With r2SCAN+rVV10, we obtain for a silver interstitial in TiMg6Se8 [Fm-3m, no. 225] (remark: may include the filling of a band) an Ag–host binding energy for a single guest atom of -0.48 eV.
Calculations on Zr3Na2As3S2 [I4/mmm, no. 139] with r2SCAN+rVV10 yield an atomic volume of 20.9 Å³/atom.